Simulation summary

According to DFT (PBEsol), Hf3C2N (P-3m1) has a lowest optical phonon at the zone centre (negative if imaginary) of 104.4 cm⁻¹.